Calculated properties

BeAl2SnAs4 (I-42m), temperature: 300
functional: r2SCAN
largest principal value of the r2SCAN BTE lattice thermal conductivity tensor at 300 K: 36.87 W/(m K)
isotopically pure average lattice thermal conductivity at 300 K (r2SCAN, BTE): 37.69 W/(m K)
relative weight of four-phonon processes in the scattering of heat-conducting phonons at 300 K (r2SCAN Boltzmann transport): 8.4 %
Λ50 at 300 K (phonon BTE, r2SCAN): 324.4 nm
κ_lat along the a axis at 300 K from the phonon Boltzmann equation in r2SCAN: 36.87 W/(m K)
κL along b at 300 K (r2SCAN, phonon BTE): 36.87 W/(m K)

LiNbO3-type ZnTiO3 (R3c)
functional: r²SCAN+rVV10
shear modulus μ: 82 GPa
tensile modulus: 216 GPa

BiHfSbO4S (P21/c)
functional: r²SCAN+rVV10
atomic volume: 15.1 Å³/atom

Al3MoO6 (R3), temperature: 300, grain: 20
functional: Boltzmann equation in PET-OMat, on a structure that the potential relaxed and DFT didn't
mean phonon thermal conductivity κph at 300 K from the Peierls-Boltzmann equation with a learned interatomic potential: 11.85 W/(m K)
MLIP-BTE lattice thermal conductivity κL in the best-conducting direction at 300 K: 12.11 W/(m K)
κL along the lowest-κ direction at 300 K (MLIP, BTE): 11.34 W/(m K)
κL anisotropy (max/min) at 300 K from the phonon BTE with an ML potential: 1.07
average lattice thermal conductivity without isotope scattering at 300 K from the Boltzmann transport equation with a machine-learned interatomic potential: 12.06 W/(m K)
mode-averaged relative phonon linewidth ⟨Γ/ω⟩ (MLFF + BTE, 300 K): 1.32 %

Ga6As4O15 (P-1)
functional: r2SCAN
ΔEf: -1.71 eV atom⁻¹

SrCeHf2O7 (Imma)
functional: r2SCAN
bulk elastic modulus: 165 GPa

Zr2N2Te (P-3m1)
functional: r2SCAN
atomic volume: 16.8 Å³/atom

CsYHf2O6 (P-4)
functional: r²SCAN0
static dielectric constant ε0: 11.5